Pd1 Si1 Ti1 (space group P4/nmm, #129); DFT (PBEsol) (remark: without LO-TO splitting); highest optical phonon frequency at Γ: 446 1/cm
CdGeN2 (space group R-3m); DFT-LDA; direction-averaged hole mass m_h (harmonic mean): 0.586 m_0; VRH shear modulus G: 89.24 GPa; VRH Young's modulus: 233.7 GPa; C11: 378.4 GPa; C12: 127.8 GPa